Within DFT (PBEsol), a neutral aluminum vacancy (VAl) (site 7 of 7) in Mg3Al13 [No. 38] (32-atom cell, Mg-rich growth conditions) is found to have a formation enthalpy of 0.94 eV. Within hybrid DFT (HSE06), a neutral hafnium vacancy (Vac(Hf)) in HfV2Ga4 [No. 139] (28 atoms per supercell, pure elements as reference) (remark: doubtful: it includes the strain energy of another functional's geometry) is found to have a formation enthalpy of 1.99 eV. Within hybrid DFT (HSE06), a neutral C-on-S antisite in Hf4C3S [R-3m] (32-atom cell, from the pure elements) (remark: doubtful: it includes the strain energy of another functional's geometry) is found to have a formation enthalpy of 2.18 eV. Within DFT (PBEsol), the neutral iron self-interstitial (Fe(i)) in langasite Ba3Fe3Si2TaO14 (46 atoms per supercell, pure elements as reference) (remark: not the ground state) is found to have a formation enthalpy of 1.39 eV. Within PBEsol+D3(BJ)-ATM, a neutral niobium vacancy (VNb) (next to 6 N) in Nb2CN [No. 187] (32 atoms per supercell, pure elements as reference) is found to have a formation enthalpy of 3.92 eV. A neutral germanium vacancy (Vac(Ge)) in Sc2V2Ge2N [No. 139] (35 atoms per supercell, pure elements as reference) was studied in DFT (r2SCAN), where its formation enthalpy equals 1.99 eV. Within hybrid DFT (HSE06), a neutral nitrogen vacancy (VN) (site 2 of 2) in Hf8C3N3S2 [No. 164] (48 atoms per supercell, pure elements as reference) (remark: doubtful: it includes the strain energy of another functional's geometry) is found to have a formation enthalpy of 3.28 eV. Within DFT (PBEsol), a neutral ruthenium-on-beryllium antisite defect (RuBe) (site 1 of 2) in Be2Ru [No. 194] (36-atom cell, Be-rich growth conditions) is found to have a formation enthalpy of 2.95 eV. A neutral tungsten-on-tantalum antisite defect (WTa) in TaNb2WSe8 [No. 25] (48 atoms per supercell, pure elements as reference) was studied in vdW-DF3-opt2 (remark: doubtful: it includes the strain energy of another functional's geometry), where its formation enthalpy equals 0.70 eV. A neutral sulfur vacancy (VS) (site 1 of 3) in NaAlP2S6 [No. 43] (40 atoms per supercell, pure elements as reference) was studied in DFT (r2SCAN), where its formation enthalpy equals 1.19 eV. A neutral silver vacancy (VAg) (site 1 of 2) in AgSbTe2 [No. 164] (36 atoms per supercell, pure elements as reference) was studied in TM (remark: doubtful: it includes the strain energy of another functional's geometry), where its formation enthalpy equals 0.44 eV. A neutral gallium vacancy (VGa) in La3In3Ga [No. 2] (28 atoms per supercell, pure elements as reference) was studied in hybrid DFT (HSE06) (remark: doubtful: it includes the strain energy of another functional's geometry), where its formation enthalpy equals 2.09 eV.